DFT results

Calculations on SiC (Pmc21) (element: Si) with r²SCAN yield an avg. screening shift (Si 2p3/2) of 0.79 eV.